Computed values

At the r²SCAN+U+rVV10 level, NaYMnBr6 in P-31c shows a maximum integrated spin magnetization within an atomic sphere of 4.56 Bohr magnetons.
According to r²SCAN, Pm2UO6 in Immm has a Pm 5d electron count per atom (filled states) of 1.2, a band center ε_5d − E_VBM of occupied Pm states of -2.68 eV, a U 6d electron count per atom (filled states) of 1.5, a band center ε_6d − E_VBM of occupied U states of -3.50 eV, a U 5f electron count per atom (filled states) of 2.4 and a band center ε_5f − E_VBM of occupied U states of -1.80 eV.
At the r²SCAN+rVV10 level, Rb2CdI2Cl2 in I4/mmm shows a m*_DOS (electrons) of 0.46 mₑ, an effective density of states for electrons at T = 300 K of 7.9e+18 cm⁻³, a CB1–CB2 separation of 2.49 eV, an effective mass (holes) of 3.1 mₑ, a hole density-of-states effective mass of 10 mₑ and an effective DOS N_v (T = 300 K) of 8.1e+20 cm⁻³.
According to r²SCAN, ScFeSi2 in Cmce has a Sc 3d contribution to N(E_F) in states per eV per Sc atom of 0.44, a Fe 3d contribution to N(E_F) in states per eV per Fe atom of 0.69 and a Si 3p contribution to N(E_F) in states per eV per Si atom of 0.17.